Task: estimate the LDA result for cubic zinc-blende GaN with 33.3% of the cations substituted by Ca and 16.7% by Nb (cell and ions relaxed to zero stress, single Ga₂₄Ca₁₆Nb₈N₄₈ SQS cell) (remark: not checked against measurements).
Answer: a-axis length 4.744 Å

Task: estimate the RPBE on rescaled r2SCAN geometries result for O trapped at a vacancy of C in Mo2C (Pbcn) (O next to 6 Mo, including the vacancy's formation, O taken from O2 gas, removed C referred to the pure element) (remark: not checked against measurements).
Answer: energy of solution ΔE_sol (ZPE not included) -0.16 eV and energy of solution corrected for zero-point vibrations using r2SCAN frequencies -0.14 eV

Task: estimate the r²SCAN result for a Zn atom (bonded to 4 O at 1.95 to 2.07 Å) in amorphous oxide with a metal composition of In:Ga:Zn = 2:1:2 (defect-free, melt-quenched sample 6) (remark: such values missed their lab check; a learned potential made the glass).
Answer: ⁶⁷Zn NQCC (C_Q) 13.6 MHz and quadrupolar asymmetry 0.33

Q: What does spin-polarized r2SCAN+rVV10 on geometries relaxed without spin give for a shorted capacitor of polar (Pca21) Hf0.5Zr0.5O2 (001) between Ti-ended TiN(111) electrodes (8 cation planes thick, ordered alloy, rock-salt TiN strained to fit the film, single domain, polarization counted from cubic fluorite, with Si in place of all the outermost cations at its top interface, at the bottom electrode) (remark: the same calculation in r2SCAN+rVV10 missed its lab check; an interface reacted; includes any change in the interface's bonding)?
A: The change in the interfacial barrier EC − EF on ferroelectric switching (P away from minus toward the electrode) is 0.48 eV.

Task: estimate the r2SCAN-D4//ωB97X-D3(BJ) result for the protonolysis reaction BF₂CH₃(g) + HF(g) → BF₃(g) + CH₄(g) (remark: the same calculation in ωB97M-V missed its lab check on activation energies).
Answer: enthalpy of the singlet transition state relative to the separated reactants at 298 K 82.4 kJ/mol

Task: estimate the rev-vdW-DF2 result for an ordered monolayer of the amine C18H39N (R-NH2 → RNH2*, R = octadecyl) on bare (110)-oriented tantalum surface (2-molecule cell, 5.21 molecules/nm²) (remark: this kind of calculation missed its lab check; such tilts were far too large).
Answer: mean θ_tilt (tail axis to surface normal) 23.5 deg

Q: What does DD-r2SCAN give for substitutional arsenic next to substitutional bismuth in alpha-germanium (total magnetization (μB): 0 for q = +2, 1 for q = +1) (remark: one charge is never the lowest (negative U); the pair isn't bound at some charges; such barriers missed their lab check, and real ones can be far lower)?
A: The classical thermal barrier for hole capture from the 1D configuration-coordinate model, starting charge state +1 is 0.04 eV.

Q: What does PBEsol give for perovskite CaTiO₃ with 1 K on the Ca site and 1 Ta on the Ti site in 8 formula units (single stress-free SQS, space group P1, pseudocubic axes a ≤ b ≤ c, single-domain response at 0 K and constant strain) (remark: the same calculation in r2SCAN+rVV10 missed its lab check; the perovskite cell's tilts and polarity may come from its cation order; the cell is polar, so this may be a frozen ferroelectric's response; r2SCAN+rVV10 overestimates undoped CaTiO3's permittivity)?
A: The minimum principal static relative permittivity is 83.8, the intermediate principal value of the static permittivity tensor is 180 and the max. principal static k-value is 237.

Task: estimate the RPBE//r2SCAN+rVV10 result for the reaction HF(g) → HF(surface, split or whole) on HF-modified α-Al₂O₃(1-102) (0.8 molecules/nm² adsorbed on the bare surface) (A = 1.22 nm² per surface cell) (remark: not checked against measurements).
Answer: mean differential reaction energy over the range from zero to this coverage -1.75 eV

Task: estimate the r²SCAN result for a beryllium-for-indium substitution next to the phosphorus vacancy in zincblende indium monophosphide (F-43m) (charge +2, C3v symmetry, local vibrational mode: the 3rd highest of 4 found about its light atoms, in a phonon gap) (remark: its lab check passed, but had no case like this; the defect has a further local mode, which wasn't calculated; further local modes may be missing).
Answer: ν_harm 257 cm^-1 and ω_harm (64-site cell, 1 k-point) 259 cm^-1

Task: estimate the binary-encounter-Bethe (BEB) theory on G0W0 levels//ωB97X-D3(BJ) result for gaseous SiH(NsBu2) (name: (di-sec-butylamido)hydridosilicon) (remark: not checked against measurements).
Answer: electron kinetic energy at the ionisation cross-section peak (E_peak) 70 eV

Q: What does r2SCAN+rVV10//rev-vdW-DF2 give for SiH₃Cl/C54-TiSi₂(111) (Si termination, Br precoverage 8.8 nm⁻²) (lateral cell area: 1.36 nm²) (remark: the same calculation in rev-vdW-DF2 missed its lab check on clean surfaces; the surface itself rearranges; the layer rearranges into a lower form than its reference; the search may have missed a lower arrangement of the layer; may include a further rebuilding of the surface; the layer is metastable)?
A: The adsorption energy ΔE_ads (exothermic negative) is -0.31 eV.

Q: What does r²SCAN give for the 13 O atoms (those within 4 Å of the defect) at an O vacancy (charge 0; the missing O was bonded to 2 In and 1 Ga; nearest metals In at 1.9 Å, In at 2.1 Å, Ga at 2.1 Å, In at 3.4 Å and In at 3.5 Å) in amorphous In-Ga-O with In:Ga = 3:1 (remark: not checked against measurements; a learned potential made the glass; it may ionize in a larger cell)?
A: The mean O 1s binding energy shift in the initial-state approximation, relative to the same atoms without the defect is 0.08 eV.

Task: estimate the PBE0-D3(BJ) on r2SCAN+rVV10 geometries result for the reaction Si-O + HBr → Si-Br + H-O of one molecule with one Si-O bond in SiOCN glass (H atomic fraction 11%, model stoichiometry Si₄₀O₄₀N₁₈C₁₀H₁₄) (one typical scissile bond of 1.61 Å, first coordination shell of the attacked Si: 2 O, 1 N, 1 C, of the leaving O: 2 Si subtending 152°) (remark: barely checked against measurements; the glass is a bond-switching model; probably about 0.2 eV too low, to judge by coupled cluster on molecules; the attacked bond doesn't fully break).
Answer: TS energy (relative to the isolated molecule and bare glass) 1.77 eV and activation energy relative to the molecule's lowest-energy state next to the bond 2.35 eV

Q: What does rev-vdW-DF2 give for the reaction SiCl* → Cl* + Si* on Si-terminated tetragonal WSi2(112) precovered with 14.5 Si per nm² (1.24 nm² cell) (remark: the surface itself rearranges; the search may have missed a lower arrangement of the layer)?
A: The dTS(Si-Cl), breaking bond is 2.57 Å, the magnitude of the imaginary vibrational wavenumber at the saddle point, slab kept rigid is 52 cm^-1, the transition-state net Bader charge of the adsorbate is -0.62 e and the ΔE_ZPE‡ for the forward reaction is -0.01 eV.

Q: What does r2SCAN+rVV10 give for the reaction Si-CH3 + H2S → Si-SH + CH4 of one molecule with one Si-CH3 bond in amorphous porous organosilicate (SiCOH) with a 2:3 molar ratio of methyl groups to silicon (Si₂₇C₁₈O₄₅H₅₄ structural model) (mean of representative bonds, n = 3) (remark: barely checked against measurements; the glass is a bond-switching model; probably about 0.2 eV too low, to judge by coupled cluster on molecules)?
A: The TS energy (relative to the isolated molecule and bare glass) is 2.21 eV and the activation energy relative to the molecule's lowest-energy state next to the bond is 2.56 eV.

Task: estimate the rev-vdW-DF2 result for an ordered monolayer of the silanetriol C12H25F3O3Si (O-H* + R-Si(OH)3 → O-Si(OH)2R* + H2O, R = 12,12,12-trifluorododecyl) on β-Si₃N₄(0001) substrate with 6.0 OH sites/nm² and 6.0 NH sites/nm² (1-molecule cell, 2 molecules/nm²) (remark: this kind of calculation missed its lab check; such tilts were far too large; the silanes aren't cross-linked).
Answer: angle between the chain axis and the surface normal 68 deg

Task: estimate the RPBE on rescaled r2SCAN geometries result for the defect complex of Ge_Si with off-centre C_Ni in nickel monosilicide (Pnma) (MnP-type structure, 96-site supercell, pair separation 2.39 Å, lattice-site separation 2.36 Å, no shared host neighbors, C coordinated by 3 Si and 1 Ni) (remark: not checked against measurements; may include binding to the vacancy beside C).
Answer: Eb (positive if bound) 0.042 eV

Q: What does HSE06 give for an oxygen-for-tellurium substitution in α-germanium(II) telluride (chemical potentials referenced to the elemental phases) (remark: not checked against measurements)?
A: The defect formation energy with EF halfway between the VBM and CBM is -0.94 eV, the lowest-formation-energy charge state at midgap is -3 e, the defect formation energy ΔHD,q (q = 0, EF = EV) is -0.87 eV, the defect formation energy ΔHD,q (q = -2, EF = EV) is -0.20 eV, the defect formation energy ΔHD,q (q = -3, EF = EV) is 0.14 eV and the defect formation energy ΔHD,q (q = -4, EF = EV) is 0.79 eV.

Q: What does rev-vdW-DF2 give for an ordered monolayer of the phosphonic acid C6H2F5O3P (R-PO(OH)2 → RPO3H* + ½ H2, R = pentafluorophenyl) on bare Mo(110) (3.58 molecules per nm², 2 per cell)?
A: The number of adsorbate–surface bonds averaged over the molecules is 3.5 per molecule and the avg. bond length, adsorbate O to substrate Mo is 2.34 Å.

Q: What does RPBE//rev-vdW-DF2 give for AlH(CH₃)₂ on Al/Sc-terminated Al₃Sc(111) with 8.6 preadsorbed Cl atoms/nm² (lateral cell area: 1.16 nm²) (remark: the same calculation in rev-vdW-DF2 missed its lab check on clean surfaces)?
A: The adsorption energy ΔE_ads (exothermic negative) is -0.22 eV.

Q: What does HSE06 give for substitutional sulfur next to substitutional antimony in diamond cubic elemental silicon (total magnetization (μB): 0 for q = +1, 1 for q = 0) (remark: it has rearranged away from the named sites; depends on the cell's size; such values missed their lab check)?
A: The luminescence band width at 0 K for capture of a hole by the defect with charge 0 is 0.07 eV.

Q: What does RPBE ΔSCF on r2SCAN+rVV10 geometries give for a Hf atom (in C6H18HfN3; bonded to 3 N, and to 2 O of the surface) of the adsorbed product of the step Hf(NMe2)4 → Hf(NMe2)3* + NMe2* on W(110)-(2×1)-O (θ = 1/2, 3-fold hollow sites) (coverage 0.88 × 10¹⁴ cm⁻²) (remark: not checked against measurements; the product may have lower forms; less sure for a transition metal in a compound)?
A: The ΔBE Hf 4f7/2 + φ (ref. Hf bonded to 4 N in gaseous Hf(NMe2)4, φ of the adsorbate-free surface) is 0.36 eV.

Task: estimate the rev-vdW-DF2//r2SCAN+rVV10 result for the reaction O-AlMe(OH)* + H2O → O-Al(OH)2* + CH4 (co-reactant's ligand exchange; following O-H* + AlMe3 → O-AlMe2* + CH4 and then O-AlMe2* + H2O → O-AlMe(OH)* + CH4; the grafted Al is bonded to one O and one OH of the surface) on α-cristobalite SiO2(101) with 4.9 single silanols per nm² (1.63 nm² cell) (remark: not checked against measurements; includes a rearrangement of the surface).
Answer: E(pre-reaction complex) − E(surface) − E(gas-phase reactant) -1.00 eV

Q: What does r2SCAN on HSE06 geometries give for a tungsten-for-hafnium substitution next to the oxygen vacancy in monoclinic hafnium(IV) oxide (P2₁/c) (charge -1, spin 3/2, on the O site with 3 Hf at a mean 2.08 Å, about C1 symmetry, nucleus: Hf with 7 O at 2.05 to 2.25 Å, 3.31 Å from the atom with the most spin)?
A: The local spin population from Voronoi analysis is 0.017 electrons.

Task: estimate the r2SCAN+rVV10 result for the reaction P-O + HCl → P-Cl + H-O of one molecule with one P-O bond in borophosphosilicate glass (Si₂₈B₆P₄O₇₅, B:P:Si = 3:2:14) (single bond site chosen for a low-lying transition state (P–O, 1.56 Å), P attacked with 4 O bonded, O leaving with 1 P and 1 Si bonded at 134° to the bond, at the transition state) (remark: the glass is a bond-switching model; other bonds change too; the highest of 2 saddles).
Answer: net Bader charge of the phosphorus atom under attack 3.54 e, Bader charge of the leaving oxygen -1.51 e, net atomic charge of the molecule's Cl from Bader analysis -0.57 e and q_Bader(transferred H) 0.68 e

Q: What does harmonic transition-state theory on optB88-vdW//rev-vdW-DF2 give for the surface reaction CH₃N(CH₂)CH₃* → CH₃N(CH₂)CH₂* + H* over θ-CuAl₂(101) (Al/Cu termination) (remark: the same calculation in rev-vdW-DF2 missed its lab check on barriers)?
A: The log10 of the forward rate constant in s⁻¹ at 200 °C is 3.1, the log10 of the forward rate constant in s⁻¹ at 300 °C is 5.0, the log10 of the forward rate constant in s⁻¹ at 400 °C is 6.4 and the log10 of the reverse reaction rate per site in s⁻¹ at unit coverages and 300 °C is 8.3.

Task: estimate the r2SCAN on HSE06 geometries result for a ruthenium-for-gallium substitution in wurtzite gallium mononitride (P6₃mc) (charge +2, spin 1/2, about Cs symmetry, nucleus: Ga with 4 N at 1.92 to 2.03 Å, 3.2 Å from the atom with the most spin, mean of 2 alike) (remark: the isotropic part lacks core polarization; in a test radical the isotropic part was over 25% off the all-electron value).
Answer: A_iso(⁶⁹Ga) 7.90 MHz and dipolar hyperfine coupling T(⁶⁹Ga) (A∥ = A_iso + 2T) 2.00 MHz

Task: estimate the HISS result for the aluminum self-interstitial in wurtzite aluminium nitride (total magnetization (μB): 0 for q = +1, 1 for q = 0) (remark: this method missed its lab check).
Answer: donor level (+/0) above Ev 5.65 eV and donor level (+/0) below Ec 0.97 eV

Task: estimate the harmonic transition-state theory on optB88-vdW//rev-vdW-DF2 result for SiH₃CH₃(a) → SiH₂CH₃(a) + H(a) on Si-terminated TaSi₂(10-12) predosed to a coverage of 7.9 Br atoms/nm² (lateral cell area: 1.53 nm²) (remark: the same calculation in rev-vdW-DF2 missed its lab check on clean surfaces' barriers; the surface itself rearranges; the layer rearranges into a higher form than its reference, and a lower one may exist; the layer has a lower arrangement that the search missed; may include a further rebuilding of the surface; only an estimate, as no saddle converged).
Answer: log10 of the reverse reaction rate per site in s⁻¹ at unit coverages and 300 °C 5.6

Task: estimate the r2SCAN on HSE06 geometries result for Fe on Ga's site next to Sn on Ga's site in beta-Ga2O3 (C2/m) (charge +1, spin 5/2, on the Ga site with 6 O at a mean 2.00 Å and the Ga site with 6 O at a mean 2.00 Å, about C1 symmetry, nucleus: O with 3 Ga at 1.87 to 2.08 Å and 1 Fe at 2.12 Å, 2.12 Å from the atom with the most spin).
Answer: ¹⁷O quadrupolar coupling constant CQ -2.40 MHz and local spin population from Voronoi analysis 0.082 electrons

Q: What does r2SCAN-D4//ωB97X-D3(BJ) give for the gas-phase dissociative ionization e⁻ + SbMe2(tBu) → SbMe2⁺ + tBu + 2 e⁻ (remark: not checked against measurements)?
A: The 0 K thermochemical threshold energy is 9.46 eV.